Simulation summary

the ordered YTe0.5Se0.5 (1 1 0) surface (#99) (d_slab = 11.6 Å) was studied in WC (remark: doubtful: it includes the strain energy of another functional's geometry), where its surface energy equals 0.5 J m⁻².
Within optB88-vdW, the AgRu2Y4 (10-11) surface (#166) (d_slab = 8.2 Å) (remark: doubtful: it includes the strain energy of another functional's geometry) is found to have a surface energy of 1.3 J m⁻².
the Pb2SeSn2Te3 (0 1 0) surface (#12) (d_slab = 8.9 Å) was studied in PET-OMat-S (machine-learned potential), where its surface energy equals 0.2 J m⁻².
the As3BiPd4 (0 1 0) surface (#44) (d_slab = 12.0 Å) was studied in r²SCAN, where its surface energy equals 1.0 J m⁻².